First-principles data

Formula  Space group  Theory  Remark  Formation energy [eV/atom]
Co₆PtGe₄ (cobalt platinum germanide)  P3m1, no. 156  PET-OMat-S (machine-learned potential)  -  -0.09
HfTaV₂C₄ (hafnium tantalum vanadium carbide)  C2/m, no. 12  PET-MAD-S 1.6 (machine-learned potential)  -  -0.74
Pt₂WSSe₅  P3m1, no. 156  HSE  doubtful: it includes the strain energy of another functional's geometry  -0.36
intermetallic Co₄CuAl₃  R3̄m, no. 166  SevenNet-l3i5 (machine-learned potential)  -  -0.43